First-principles data

At the DFT-r2SCAN level, Mg2PdPt3Si4 (P-4m2) shows a distance between the nearest platinum and silicon atoms of 2.36 Å, a distance between the nearest palladium and silicon atoms of 2.45 Å and a distance between the nearest magnesium and silicon atoms of 2.97 Å.
According to r2SCAN+U+rVV10, orthorhombic VO(SO₄)·5H₂O has a distance between the nearest hydrogen and oxygen atoms of 0.98 Å, a distance between the nearest sulfur and oxygen atoms of 1.47 Å and a distance between the nearest vanadium and oxygen atoms of 1.59 Å.
At the r2SCAN+U level, AgCuMnCl₆ (silver copper manganese chloride) (C2/c) shows a distance between the nearest copper and chlorine atoms of 2.29 Å, a distance between the nearest manganese and chlorine atoms of 2.33 Å and a distance between the nearest silver and chlorine atoms of 2.58 Å.
At the DFT-r2SCAN level, intermetallic CaAuGa₃ (I4mm) shows a distance between the nearest gold and gallium atoms of 2.52 Å, a closest Ga–Ga contact distance of 2.61 Å and a distance between the nearest calcium and gold atoms of 3.19 Å.
At the r2SCAN+U level, Mn₂MgGe₄O₁₂ (C2) shows a distance between the nearest germanium and oxygen atoms of 1.71 Å, a distance between the nearest manganese and oxygen atoms of 1.87 Å and a distance between the nearest magnesium and oxygen atoms of 2.07 Å.
According to DFT-r2SCAN, intermetallic Y₃Au₇Sn₃ (P6₃/m) has a distance between the nearest gold and tin atoms of 2.77 Å and a distance between the nearest yttrium and gold atoms of 2.95 Å.
At the r2SCAN+U level, Ca3FeAlSi3O12 (Ia-3) shows a distance between the nearest silicon and oxygen atoms of 1.65 Å, a distance between the nearest aluminum and oxygen atoms of 1.94 Å, a distance between the nearest iron and oxygen atoms of 2.02 Å and a distance between the nearest calcium and oxygen atoms of 2.34 Å.
At the DFT-r2SCAN level, intermetallic VWMo (Amm2) shows a distance between the nearest vanadium and molybdenum atoms of 2.67 Å, a distance between the nearest tungsten and molybdenum atoms of 2.67 Å and a closest V–V contact distance of 2.68 Å.
At the DFT-r2SCAN level, Mg4Zn (I4/m) shows a distance between the nearest magnesium and zinc atoms of 2.83 Å.
At the r2SCAN+rVV10 level, SrCa2I6 (C2/m) shows a distance between the nearest calcium and iodine atoms of 3.13 Å and a distance between the nearest strontium and iodine atoms of 3.25 Å.
At the DFT-r2SCAN level, Sr4Pd2Pt (R-3m) shows a distance between the nearest strontium and platinum atoms of 3.16 Å and a distance between the nearest strontium and palladium atoms of 3.17 Å.
According to DFT-r2SCAN, intermetallic Sc₄Ru₅Sn (P4/mmm) has a distance between the nearest ruthenium and tin atoms of 2.74 Å and a distance between the nearest scandium and ruthenium atoms of 2.76 Å.
At the DFT-r2SCAN level, intermetallic MgRh₃Ga₂ (P-3m1) shows a distance between the nearest rhodium and gallium atoms of 2.57 Å and a distance between the nearest magnesium and rhodium atoms of 2.61 Å.
At the DFT-r2SCAN level, intermetallic Sc₁₂In₃Sn (P4/mmm) shows a closest Sc–Sc contact distance of 3.19 Å, a distance between the nearest scandium and indium atoms of 3.20 Å and a distance between the nearest scandium and tin atoms of 3.20 Å.
At the DFT-r2SCAN level, TaMnSi (Amm2) shows a distance between the nearest manganese and silicon atoms of 2.38 Å and a distance between the nearest tantalum and silicon atoms of 2.62 Å.
According to r2SCAN+rVV10, C₁₈H₁₆O₄ (P2₁) has a distance between the nearest carbon and hydrogen atoms of 1.08 Å, a distance between the nearest carbon and oxygen atoms of 1.21 Å and a closest C–C contact distance of 1.35 Å.